1. CaLa2RhS5O (space group P1): DFT (PBEsol) (remark: doubtful: the cell and its end members may not have kept one structure) energy relative to the composition-weighted average of CaLa2RhO6 and CaLa2RhS6 in their R-3 forms -53.00 meV/atom